Simulation summary

Within r2SCAN+rVV10, Co1 Ni2 Sc8 (C2/m, no. 12) is found to have an E_form of -0.23 eV atom⁻¹.
Ag1 Ga1 Hg2 S4 (I-42m, no. 121) was studied in DFT-r2SCAN, where its net magnetization equals 0.00 μB per atom.
Y4Cu4W7O28(SO4) (P1) was studied in DFT-HSE06, where its computed Eg (with SOC) equals 2.69 eV, its crystallographic density Dx equals 6.79 g/cm^3 and its formation energy with respect to competing phases equals 81 meV atom⁻¹.
An interstitial cobalt atom (Co_{i}) in ordered Sb2Se2.25S0.75 (P-1, no. 2) was studied in the study of a defect (r2SCAN+rVV10, against HSE06's band edges), where its formation energy of the defect with the Fermi level at mid-gap, under growth conditions that favour it equals 1.41 eV and its interstitial formation energy at mid-gap (elemental reference) equals 0.75 eV.